Computed values

## LiAg₃ [Pm3̄m]
GGA-PBEsol results
mean Fermi velocity: 9.793 10⁵ m/s
shear modulus (Hill average): 30.56 GPa
Young's modulus (Hill average): 81.99 GPa
elastic constant C11: 108.3 GPa
elastic constant C12: 75.07 GPa
elastic constant C44: 45.89 GPa

## ZrPo [P6₃/mmc], +1% [11̄00] uniaxial strain
MS1 results
remark: doubtful
mean Fermi velocity: 3.773 10⁵ m/s

## Hf₂Sn [I4/mmm], under biaxial strain of -1.5% in the (001) plane
r²SCAN results
mean Fermi velocity: 3.506 10⁵ m/s
energy relative to the unstrained cell: 6.612 meV/atom
mean in-plane stress, positive in tension: -3.324 GPa

## BaPdCuGa [R3m]
r²SCAN results
remark: doubtful
mean Fermi velocity: 5.037 10⁵ m/s

## Sc₂OsPd [P4/mmm], in the Sc₂OsNi lattice
HSEsol results
remark: doubtful
mean Fermi velocity: 6.341 10⁵ m/s

## B2 IrAl [Pm3̄m], +3% [110] uniaxial strain
HSE results
mean Fermi velocity: 6.118 10⁵ m/s

## alpha-Ta₂C, -4.5% biaxial (101̄0) strain at constant perpendicular cell length
SCAN results
remark: doubtful
mean Fermi velocity: 4.438 10⁵ m/s

## NbAu₂ [P6/mmm], under biaxial strain of -3% in the (112̄0) plane
r²SCAN results
remark: doubtful
mean Fermi velocity: 6.067 10⁵ m/s

## NbWMo₂ [Fm3̄m], in the NbWCr₂ lattice
revTPSS results
remark: doubtful
mean Fermi velocity: 7.414 10⁵ m/s

## Au3Ag [Pmm2]
HSE results
mean Fermi velocity: 13.41 10⁵ m/s

## Ni₂CuGa [P4/mmm], in the Ni₂CuSn lattice
TPSS results
remark: doubtful
mean Fermi velocity: 3.061 10⁵ m/s

## FeCo₃ [Pm3̄m]
GGA-PBEsol results
mean Fermi velocity: 3.204 10⁵ m/s